{"formula": "BaPbHf₂O₆", "sg": "I4mm, #107", "xc": "PW91", "remark": "doubtful: it includes the strain energy of another functional's geometry", "energy of formation [eV/atom]": -3.0}